formula  space group  theory  result
Tl$_{8}$Co$_{3}$Cl$_{14}$  C2/m, No. 12  r²SCAN+U+rVV10  largest atomic moment 2.62 μB; magnetisation 0.00 T
SrCuGe2O6  P-1  DFT (r2SCAN)  volume 14 Å³ per atom
AuPTe  P2$_{1}$2$_{1}$2$_{1}$, No. 19  hybrid DFT (HSE06)  theoretical least direct gap 1.00 eV
Na3Ni10O20  P-1  r²SCAN+rVV10  volume 12 Å³ per atom